{"formula": "ZnTe:P ([P] = 10^17.5 cm⁻³, growth temperature 1000 °C, anion share 1)", "xc": "Our DFT code (r2SCAN)", "decimal logarithm of the hole number density per cubic centimetre": 19.47, "acceptor transition level relative to the VBM [eV]": 0.0447, "log₁₀ of the concentration of compensating charges in cm⁻³": 14.66, "supersaturation expressed as a chemical potential difference [eV]": -0.490}
{"formula": "aluminum-doped 4H-SiC with a doping concentration of 10^18.3 cm⁻³, grown at 1350 °C, an anion share of 1 and a hydrogen pressure of 10^−1 bar", "xc": "HSE06 defect energies in mass action", "remark": "hydrogen from H2 or its compound with the anion, whichever gives it the lower chemical potential", "decimal logarithm of the hole number density per cubic centimetre": 17.26, "log₁₀ of the concentration of compensating charges in cm⁻³": 13.05, "log10 concentration at the solubility limit (at./cm³)": 18.95, "supersaturation expressed as a chemical potential difference [eV]": -0.399}
{"formula": "ZnTe–CdTe alloy (10% CdTe) doped with P to 10^17.9 cm⁻³ and grown at 1000 °C at anion share 0.1", "xc": "VASP (PBEsol with hybrid band edges)", "decimal logarithm of the hole number density per cubic centimetre": 17.77, "log₁₀ of the concentration of compensating charges in cm⁻³": 16.13, "supersaturation expressed as a chemical potential difference [eV]": -0.770}
{"formula": "as-grown Ge:Ga (Ga concentration 10^20 cm⁻³, growth at 1200 °C)", "xc": "Our DFT code (r2SCAN)", "decimal logarithm of the hole number density per cubic centimetre": 20.00, "acceptor transition level relative to the VBM [eV]": 0.00847, "supersaturation expressed as a chemical potential difference [eV]": -0.932}
{"formula": "4H-SiC crystal grown in hydrogen (10^−1 bar, 2000 °C, anion share 1) with Al incorporated at 10^19 cm⁻³ and then heat-treated at 1200 °C", "xc": "HSE06 defect energies in mass action", "remark": "hydrogen from H2 or its compound with the anion, whichever gives it the lower chemical potential", "decimal logarithm of the hole number density per cubic centimetre": 17.82, "supersaturation expressed as a chemical potential difference [eV]": -0.898}
{"formula": "GaSe:Zn ([Zn] = 10^18 cm⁻³, growth temperature 900 °C, anion share 0.8)", "xc": "VASP (PBEsol)", "decimal logarithm of the hole number density per cubic centimetre": 17.54, "log₁₀ of the concentration of compensating charges in cm⁻³": 17.38, "log10 concentration at the solubility limit (at./cm³)": 18.98, "supersaturation expressed as a chemical potential difference [eV]": -0.271}
{"formula": "AlSb–AlAs alloy (45% AlAs) doped with Be to 10^17.4 cm⁻³ and grown at 900 °C at anion share 0.5", "xc": "Our DFT code (r2SCAN)", "decimal logarithm of the hole number density per cubic centimetre": 17.34, "log₁₀ of the concentration of compensating charges in cm⁻³": 12.81, "log10 concentration at the solubility limit (at./cm³)": 19.81, "supersaturation expressed as a chemical potential difference [eV]": -0.952}
{"formula": "GaAs:Be ([Be] = 10^18.85 cm⁻³, growth temperature 480 °C, anion share 0.45)", "xc": "VASP (PBEsol)", "decimal logarithm of the hole number density per cubic centimetre": 18.85, "log10 concentration at the solubility limit (at./cm³)": 20.26, "supersaturation expressed as a chemical potential difference [eV]": -0.476}
{"formula": "GaSb:Si ([Si] = 10^20.38 cm⁻³, growth temperature 700 °C, anion share 0)", "xc": "HSE (33% exact exchange) defect energies in mass action", "decimal logarithm of the hole number density per cubic centimetre": 20.31, "supersaturation expressed as a chemical potential difference [eV]": 0.253}
{"formula": "ZnTe:Ag ([Ag] = 10^20.5 cm⁻³, growth temperature 1000 °C, anion share 1)", "xc": "VASP (PBEsol with hybrid band edges)", "decimal logarithm of the hole number density per cubic centimetre": 19.50, "log10 concentration at the solubility limit (at./cm³)": 20.29, "supersaturation expressed as a chemical potential difference [eV]": 0.0339}
{"formula": "WS₂–WSe₂ alloy (25% WSe₂) doped with Ta to 10^20.5 cm⁻³, grown at 850 °C, anion share 0.6 and a hydrogen partial pressure of 10^−3 bar, with a post-growth anneal at 775 °C", "xc": "Our DFT code (r2SCAN)", "remark": "hydrogen from H2 or its compound with the anion, whichever gives it the lower chemical potential", "decimal logarithm of the hole number density per cubic centimetre": 20.50, "supersaturation expressed as a chemical potential difference [eV]": -0.130}
{"formula": "InSe–GaSe alloy (10% GaSe) doped with Cd to 10^17.6 cm⁻³ and grown at 650 °C at anion share 0.9", "xc": "Our DFT code (r2SCAN)", "decimal logarithm of the hole number density per cubic centimetre": 17.43, "log10 concentration at the solubility limit (at./cm³)": 17.80, "supersaturation expressed as a chemical potential difference [eV]": -0.0468}
{"formula": "SnSe:Li ([Li] = 10^19.41 cm⁻³, growth temperature 610 °C, anion share 1)", "xc": "Our DFT code (r2SCAN)", "decimal logarithm of the hole number density per cubic centimetre": 20.26, "log₁₀ of the concentration of compensating charges in cm⁻³": 14.91, "log10 concentration at the solubility limit (at./cm³)": 20.28, "supersaturation expressed as a chemical potential difference [eV]": -0.193}
{"formula": "Si_(1−x)Ge_x (x = 5%) doped with 10^15.4 cm⁻³ Ga and grown at 700 °C", "xc": "VASP (PBEsol with hybrid band edges)", "decimal logarithm of the hole number density per cubic centimetre": 15.40, "acceptor transition level relative to the VBM [eV]": 0.0413, "supersaturation expressed as a chemical potential difference [eV]": -0.876}
{"formula": "SnS grown in a hydrogen ambient (10^−2.5 bar, 700 °C, anion share 1) with Na at a doping level of 10^18.15 cm⁻³ and given a post-growth anneal at 275 °C", "xc": "VASP (PBEsol with hybrid band edges)", "remark": "hydrogen from H2 or its compound with the anion, whichever gives it the lower chemical potential", "decimal logarithm of the hole number density per cubic centimetre": 19.87, "log₁₀ of the concentration of compensating charges in cm⁻³": 14.65}
{"formula": "(Zn, Ag) co-doped CuBr–50% CuI (10^16.4 cm⁻³ Zn, 10^18.4 cm⁻³ Ag) annealed at 200 °C after growth at 200 °C in 10^−3 bar of hydrogen at anion share 1", "xc": "VASP (PBEsol with hybrid band edges)", "remark": "hydrogen from H2 or its compound with the anion, whichever gives it the lower chemical potential", "decimal logarithm of the hole number density per cubic centimetre": 18.18, "log₁₀ of the concentration of compensating charges in cm⁻³": 17.38}